DFT results

At the HSE06 level, ZnPb3S4 (space group Pm-3m) (remark: doubtful: it includes the strain energy of another functional's geometry) shows a mixing energy relative to PbS and ZnS in the Fm-3m structure of 149.8 meV per atom.